First-principles data

Formula  Symmetry  Functional  Volume-specific absorption cross-section σ_abs/V of a small sphere in H₂O (400–700 nm) [μm²/μm³]  Volume-specific absorption cross-section σ_abs/V of a small sphere in H₂O (700–1350 nm) [μm²/μm³]
Hf2PtCu3  P4mm  r2SCAN  11  5.7
Hf2IrPt5  Pbam  r2SCAN  7.3  2.9
RhGaAl  I4mm  r2SCAN  8.7  6.6
YbRhIn  Pnma  r2SCAN  18  5.4
Pd6Au2Sb  C2/m  r2SCAN  19  3.8
ScGa3  R-3m  r2SCAN  9.7  3.0
Ti6Ga5Al  C2/m  r2SCAN  15  6.6
Hf2Rh9Sn  P4/mmm  r2SCAN  12  3.1
MoPd2Si3  Pmc21  r2SCAN  9.9  5.0
BaPdPtGa3  Cmcm  r2SCAN  19  5.7
Sc4GaSiN2  P-6m2  r2SCAN  22  4.8
Ca2Pt7GaSi3  I-4m2  r2SCAN  16  4.0
La4AuGeO  Cmcm  r2SCAN  22  6.0
CaPd3PtB  P6/mmm  r2SCAN  17  5.9
Ba5Te4I  Immm  r2SCAN+rVV10  1.3  4.5
LaAu2Ga  P63/mmc  r2SCAN  23  7.9
BaZnPb  P63/mmc  r2SCAN  16  4.3
C49 ZrSi2  -  r2SCAN  9.8  4.1
Pt3AgZn4  Pmmm  r2SCAN  24  4.5
ZrCu3Al2  P6/mmm  r2SCAN  19  6.4
WRuIr6  P4/mmm  r2SCAN  7.6  2.7
Mg2Au5Al  Pbam  r2SCAN  15  2.3
SrAg2Al2  I4/mmm  r2SCAN  31  4.0
PtAlGe  F-43m  r2SCAN  23  6.0
Pd8Au  I4/mmm  r2SCAN  16  3.2
ZrPdZnIn  F-43m  r2SCAN  14  5.0
Co3Ni  R-3m  r2SCAN  13  3.6
La2Ag4InSn3  P-4m2  r2SCAN  17  6.3
Tb3Pt2Ga9  Immm  r2SCAN  12  4.3
YRhPdZn  F-43m  r2SCAN  22  6.0
Sc8Te  P-62m  r2SCAN  21  4.7
Zr5Fe4Ir  P4/mmm  r2SCAN  13  5.7